Calculated properties

[HSE06] baddeleyite-type HfO2, Lu(Hf)-Ti(Hf) pair, charge +2, spin 3/2, about C1 symmetry, nucleus: O with 1 Ti at 1.83 Å, 1 Lu at 2.27 Å and 1 Hf at 2.32 Å, 2.55 Å from the atom with the most spin: oxygen-17 hyperfine interaction tensor eigenvalue closest to zero = -0.44 MHz, ¹⁷O A-tensor eigenvalue of intermediate magnitude = -14.9 MHz, largest-magnitude principal value of the ¹⁷O hyperfine tensor = -19.2 MHz, core-polarization contribution to the ¹⁷O isotropic hyperfine coupling constant = 9.44 MHz
[HSE06] baddeleyite (ZrO2), Ge(Zr)-Sr(Zr) pair, charge -1, spin 1/2, about C1 symmetry, nucleus: O with 1 O at 2.12 Å and 3 Zr at 2.13 to 2.16 Å, with the most spin (remark: this charge is never the stable one): oxygen-17 hyperfine interaction tensor eigenvalue closest to zero = 9.61 MHz, ¹⁷O A-tensor eigenvalue of intermediate magnitude = 9.92 MHz, largest-magnitude principal value of the ¹⁷O hyperfine tensor = -236 MHz, core-polarization contribution to the ¹⁷O isotropic hyperfine coupling constant = 70.5 MHz
[HSE06] alpha-Al2O3 (space group R-3c, No. 167), Ir(i), charge +2, spin 1/2, about Ci symmetry, nucleus: O with 4 Al at 1.90 to 2.15 Å and 1 Ir at 2.03 Å, 2.03 Å from the atom with the most spin, mean of 4 alike: oxygen-17 hyperfine interaction tensor eigenvalue closest to zero = -2.03 MHz, ¹⁷O A-tensor eigenvalue of intermediate magnitude = -2.36 MHz, largest-magnitude principal value of the ¹⁷O hyperfine tensor = -6.99 MHz, core-polarization contribution to the ¹⁷O isotropic hyperfine coupling constant = 0.25 MHz
[HSE06] anatase TiO2, Y(Ti)-Y(Ti) pair, charge -1, spin 1/2, about C1 symmetry, nucleus: O with 2 Ti at 2.05 to 2.25 Å and 1 Y at 2.37 Å, with the most spin: oxygen-17 hyperfine interaction tensor eigenvalue closest to zero = 82.3 MHz, ¹⁷O A-tensor eigenvalue of intermediate magnitude = 84.8 MHz, largest-magnitude principal value of the ¹⁷O hyperfine tensor = -310 MHz, core-polarization contribution to the ¹⁷O isotropic hyperfine coupling constant = 113 MHz